compound & symmetry & case & theory & remark & surface energy γ [J/m²] \\
\hline
IrAsTe(1 0 0) & Pmn2$_{1}$ & film thickness 13.8 Å & LDA & doubtful: it includes the strain energy of another functional's geometry & 1.57 \\
Fe2Pt2Ni5 & C2/m & (100) surface, 12.0 Å film & r2SCAN & - & 1.75 \\
bismuth oxysulphide(1 0 0) & Pnnm & film thickness 3.8 Å & HSE06 & - & 0.29 \\
Fe$_{5}$Pt$_{2}$PdNi$_{2}$(1 1 0) & Pmmm & film thickness 8.5 Å & EAM (force field) & - & 1.93 \\
FrCrSe2 & R-3m & (11-20) surface, 5.8 Å film & HSE06 & doubtful: it includes the strain energy of another functional's geometry & 0.34 \\
RbHgF$_{2}$Br(1 1 0) & P2$_{1}$/m & film thickness 7.8 Å & PET-MAD-S 1.6 (machine-learned potential) & - & 0.15 \\
Li2PbGeSe4 & I-42m & (100) surface, 6.8 Å film & PBEsol & - & 0.30 \\
MgZr$_{3}$Pt$_{2}$PdIn$_{2}$(0 1 0) & Amm2 & film thickness 19.6 Å & r2SCAN & - & 1.76 \\
MgVCo$_{2}$(1 1 0) & P4/mmm & film thickness 4.0 Å & r2SCAN & doubtful & 1.97 \\
TiTaO$_{4}$(0 1 0) & P2$_{1}$/c & film thickness 9.4 Å & r2SCAN+rVV10 & doubtful: it includes the strain energy of another functional's geometry & 1.45 \\
Sr$_{2}$Mn$_{2}$SnO$_{8}$(1 1 0) & C2/m & film thickness 10.4 Å & PBEsol & - & 0.80 \\
Mg2Y3Au3Zn & Amm2 & (010) surface, 13.0 Å film & PBEsol & - & 1.36 \\